First-principles data

formula  space group  system  experimental value  method  remark  result
YRhZn  P-62m  -  -  r²SCAN  -  formation energy -0.74 eV/atom
MgPd3O6  Cmmm  neutral vacant Mg site, supercell size: 40 atoms, reference: pure elements  -  r²SCAN  -  energy of formation 8.40 eV
RuZn3Cd3  C2/m  -  -  SCAN+rVV10  doubtful: it includes the strain energy of another functional's geometry  energy of mixing ΔE_mix (reference states: RuZn6 and RuCd6, both in space group Fm-3m) 85.11 meV atom⁻¹
Nb2MoSe6  C2/m  -  -  r²SCAN  doubtful: it includes the strain energy of another functional's geometry  formation energy -0.84 eV/atom
Sr2Pt2SiGe5  Amm2  -  -  LAK  -  computed band gap Eg 0.00 eV
Rh2AsBi  P2_1/c  -  -  PBEsol  -  min. optical phonon freq. at Γ (imag. as negative) 58.40 1/cm
rubidium hexachlorotellurate(IV)  I4/m  (101)-oriented surface, slab thickness = 5.9 Å  -  LDA  -  electron affinity 3.68 eV
Hf3Zn2In  -  (101) film, about 12 Å thick ({301} on the underlying tetragonal axes), with Al for the outermost Zn  -  AM05  -  computed band gap Eg 0.00 eV
(100)-oriented Pd7InSb2 surface  I4/mmm  slab thickness = 4.0 Å  -  HSE06  -  work function φ 4.73 eV
(110)-oriented InSnI3 surface  C2/m  slab thickness = 8.6 Å  -  LDA  -  electron affinity 3.73 eV
Mn2Ag2AlS6  -  thin (010)-oriented layer, ~10 Å thick, indexed on the ordered crystal's axes  -  HSE06  doubtful: the cells may be in different spin or electronic states, so their differences needn't come from the stated change  electron affinity 5.28 eV
tantalum disilicide  P3_112  -  -  mBEEF  -  electronic density of states near the Fermi level (within about 0.4 eV) 0.292 states/eV per atom
zinc telluride  R-3m  2D sheet, number of layers: 2  ZnTe (cubic): ionisation energy 5.76 eV (298 K, photoelectric threshold)  r2SCAN+D3(BJ)  -  ionisation energy 5.26 eV
Co2AlGa3  Pn-3m  -  -  PET-OMat-S (machine-learned potential)  -  formation energy -0.20 eV/atom
BaAg4As2  P42/mnm  -  -  r²SCAN  -  electronic density of states near the Fermi level (within about 0.4 eV) 0.207 states/eV per atom
(010)-oriented Mn3Fe2Co surface  Cmm2  slab thickness = 7.9 Å  -  PBEsol  doubtful  computed band gap Eg 0.00 eV
HfTiV2O8  -  thin (100)-oriented layer, ≈10-Å-thick layer with the outermost O substituted by S, indices in the ordered crystal's lattice basis  -  HISS  -  largest atomic spin magnetic moment 1.541 Bohr magnetons
YMoN3  C2/c  -  -  DSH  -  computed maximum gap around the Fermi energy 3.344 eV; computed energy gap between occupied and unoccupied states 3.344 eV
TiTaMo4  Cmmm  (010) surface, 9.5 Å film  -  r²SCAN  -  work function φ 3.89 eV
Au6Sn3Bi  Cmc21  -  -  PET-MAD-S 1.6 (machine-learned potential)  -  formation energy 0.01 eV/atom
L12 TiPt3  Pm-3m  Be substituting for Pt, 1 in 24  -  PBEsol  -  energy of substitution 1.04 eV
MnNi4Ge6  I-42m  -  -  WC  -  magnetic moment per atom 0.37 Bohr magnetons per atom
(110)-oriented K2MnH6 surface  Fm-3m  slab thickness = 8.6 Å  -  HSE06  -  ionisation energy 6.33 eV
VNbCSn  P-6m2  neutral Nb vacancy, 32-atom cell, from the pure elements  -  MACE-MPA-0 (machine-learned potential)  -  energy of formation 3.18 eV